compound, symmetry, method, net magnetic moment [μB per atom]
TaFe2, Fd-3m, DFT (r2SCAN), 1.39